Within HSE06 on r2SCAN geometries, an O atom (bonded to 3 Ga at 1.85 to 2.10 Å) (the higher in coupling of 2 such) in indium gallium oxide (amorphous, 1 In per 5 Ga) (defect-free, quenched sample 6) (remark: such values missed their lab check; a learned potential made the glass) is found to have a quadrupole coupling C_Q of ¹⁷O of 4.60 MHz.
N on Ge's site next to interstitial O in diamond-cubic Ge (Fd-3m) (at the measured lattice, charge -1, C1 symmetry, atom: the defect's N, with 3 Ge as neighbours) was studied in r²SCAN, where its on-site force constant (stiffest axis, with all other atoms held) equals 21.3 eV/Å², its on-site force constant (middle axis, with all other atoms held) equals 15.9 eV/Å² and its on-site force constant (softest axis, with all other atoms held) equals 2.11 eV/Å².
t-phase HfO2 (space group P42/nmc) with 3.12 cation% Sc and 3.12 cation% P (stress-free, one quasi-random Hf30ScPO64 cell) was studied in LDA (remark: the same calculation in r2SCAN+rVV10 missed its lab check; the cell is held, and may deform if free; linear only in small fields), where its mean static permittivity (at fixed strain) equals 43.6, its lowest principal static permittivity (at fixed strain) equals 23.9, its middle principal static permittivity (at fixed strain) equals 52.4 and its highest principal static permittivity (at fixed strain) equals 54.5.
A substitutional Sr impurity at the Hf site adjacent to a substitutional Sr impurity at the Hf site in polar orthorhombic HfO2 (Pca21) (charge -1, spin 1/2, about C1 symmetry, nucleus: Sr with 8 O at 2.31 to 3.12 Å, part of the defect, 3.35 Å from the atom with the most spin) was studied in HSE (remark: the electron may be partly the host's own), where its quadrupole coupling eQVzz/h of ⁸⁷Sr equals -60.9 MHz, its field-gradient asymmetry η equals 0.76 and its net spin on the atom (in its Voronoi cell) equals 0.000 electrons.